MACE-MPA-0 (machine-learned potential) run on InN₂Sc in No. 166, -1% equibiaxial strain in (0001) finished: energy relative to the unstrained cell = 3.182 meV/atom, mean in-plane stress, positive in tension = -4.214 GPa